According to LAK on r²SCAN geometries, an O atom (bonded to 1 In, 1 Ga and 2 Zn at 1.84 to 2.24 Å) in non-crystalline InGaZnO4 formed by cooling at 3 kelvin per picosecond (sample 3, generated by quenching, no defect introduced) (remark: such values missed their lab check; a learned potential made the glass) has a quadrupole coupling C_Q of ¹⁷O of -2.66 MHz.